Calculated properties

NbTi2MnO8 (space group No. 65) by r²SCAN+U -> E(VB) − E(VB−1) in the spin channel of the valence-band maximum 0.63 eV
BiO2 (space group I4/m) by r²SCAN -> ΔEf -0.90 eV/atom
Ga2Ag4Mg (space group No. 139) by r²SCAN -> calculated energy gap 0.00 eV
Rh4Y3Si4 (space group No. 71) by r²SCAN -> absorptive part of the interband relative permittivity at 0.5 eV 88, absorptive part of the interband relative permittivity at 0.75 eV 57, absorptive part of the interband relative permittivity at 1 eV 45, absorptive part of the interband relative permittivity at 1.25 eV 28, absorptive part of the interband relative permittivity at 1.5 eV 20, absorptive part of the interband relative permittivity at 2 eV 13
Ni4V3Si4 (space group No. 71) by r²SCAN -> Ni-site Vzz 2.42 ×10²¹ V/m², electric field gradient asymmetry η at the nickel nucleus 0.65, unsigned quadrupole coupling constant (QCC) of Ni 9.50 MHz, highest Ni NQR frequency 5.07 MHz
C10H9N3O3 (space group No. 2) by r²SCAN+rVV10 -> 2p orbital population per N atom (occupied states) 3.1, N 2p-band center vs. VBM (occupied states) -4.31 eV
Ba8RhPt2Ag (space group P2/m) by r²SCAN -> ħω_p 1.58 eV, √⟨v_F²⟩ 3.53 ×10⁵ m/s, λ × ρ0 73.4 ×10⁻¹⁶ Ω m², minimum plasma energy ħω_p 1.37 eV, maximum plasma frequency 1.77 eV, ρλ product along the best axis 59.1 ×10⁻¹⁶ Ω m²
Pt2Rh3Cr (space group No. 65) by r²SCAN -> net spin moment 0.00 μB/atom